Simulation summary

| formula | space group | system | functional | remark | result |
|---|---|---|---|---|---|
| TiSb3P | Pm | +2% uniaxial strain along [010] | DFT-LDA | doubtful | energy difference ΔE with respect to the unstrained lattice 2.934 meV/atom |
| In6WO12 | R-3 | +0.75% biaxial strain in the (11-20) plane | PET-MAD-S 1.6 (machine-learned potential) | - | energy difference ΔE with respect to the unstrained lattice 1.132 meV/atom; half-trace of the in-plane stress tensor (compression negative) 1.954 GPa |
| Mn4N | Pm-3m | +1.6% uniaxial strain along [111], other dimensions held | HSE06 hybrid DFT | doubtful | energy difference ΔE with respect to the unstrained lattice 2.319 meV/atom; σ (uniaxial, tension positive) 3.221 GPa |
| Sr2Cu2O5 | Pbam | uniaxial strain ε = -1% along [001] | HSE06 hybrid DFT | - | energy difference ΔE with respect to the unstrained lattice 0.795 meV/atom; σ (uniaxial, tension positive) -2.061 GPa |
| CsGaTe2 | Ama2 | sheared by +1.5% between the [100] and [001] axes | PET-MAD-S 1.6 (machine-learned potential) | - | energy difference ΔE with respect to the unstrained lattice 0.083 meV/atom; τ_shear 0.029 GPa |
| Co3Al4 | I4/mmm | (001) biaxial strain, ε = -0.75% | rVV10 | - | energy difference ΔE with respect to the unstrained lattice 0.799 meV/atom; half-trace of the in-plane stress tensor (compression negative) -1.395 GPa |
| cadmium dolomite (MgCdC2O6) | - | uniaxial strain ε = -3% along [11-20] | DFT (PBEsol) | - | energy difference ΔE with respect to the unstrained lattice 4.916 meV/atom; σ (uniaxial, tension positive) -4.898 GPa |
| wurtzite indium arsenide | - | +3% strain along the [0001] axis, no transverse cell relaxation | DFT-LDA | - | energy difference ΔE with respect to the unstrained lattice 8.690 meV/atom; σ (uniaxial, tension positive) 3.256 GPa |
| tetragonal perovskite strontium stannate | - | (001) biaxial strain, ε = +1.5% | rigid-ion Morse (force field) | - | energy difference ΔE with respect to the unstrained lattice 4.926 meV/atom; half-trace of the in-plane stress tensor (compression negative) 3.848 GPa |
| TiAuAl | P6_3/mmc | (10-10) biaxial strain, ε = -1.5% | EAM (force field) | - | energy difference ΔE with respect to the unstrained lattice 3.682 meV/atom; half-trace of the in-plane stress tensor (compression negative) -2.242 GPa |
| Cd5Hg3Se6Te2 | R3m | +1.5% uniaxial strain along [1-100], other dimensions held | MACE-MPA-0 (machine-learned potential) | - | energy difference ΔE with respect to the unstrained lattice 1.366 meV/atom; σ (uniaxial, tension positive) 0.899 GPa |
| MnNi5 | P-62m | -1.5% biaxial strain in the (0001) plane | r2SCAN meta-GGA | doubtful | energy difference ΔE with respect to the unstrained lattice 6.372 meV/atom; half-trace of the in-plane stress tensor (compression negative) -6.473 GPa |
| Ga2Al4N3As3 | P3m1 | uniaxial strain ε = +0.8% along [1-100] | PET-OMAD-S (machine-learned potential) | - | energy difference ΔE with respect to the unstrained lattice 0.256 meV/atom; σ (uniaxial, tension positive) 0.608 GPa |
| Fe2Co9Pd | P3m1 | +2% uniaxial strain along [0001], other dimensions held | DFT (PBEsol) | doubtful | energy difference ΔE with respect to the unstrained lattice 4.710 meV/atom |
| potassium cobalt fluoride (KCoF3) | P4/mmm | uniaxial strain ε = -0.75% along [001] | SevenNet-l3i5 (machine-learned potential) | - | energy difference ΔE with respect to the unstrained lattice 0.240 meV/atom; σ (uniaxial, tension positive) -0.759 GPa |
| CoGaGe | P4/nmm | +2.4% biaxial strain in the (001) plane | DFT (PBEsol) | doubtful | energy difference ΔE with respect to the unstrained lattice 11.46 meV/atom |